First-principles data

(2×1)-reconstructed Si(100) surface with one Si–OH and one Si–H per dimer, all Si–OH on the same side of the row, surface O atom (bonded to 2 Si; accepting an H bond from O; 0.9 Å below the adsorbate-free surface's top heavy atom) beside reacted XeF2 (split into Xe (with no bond to the surface) and 2 × F (on Si)), adsorbed at an areal density of 0.85/nm² by r2SCAN on r2SCAN+rVV10 geometries (remark: other products may be lower) => Bader charge on O in the ground state -1.63 e, Bader atomic charge q(O) in the core-hole final state, hole charge counted -0.95 e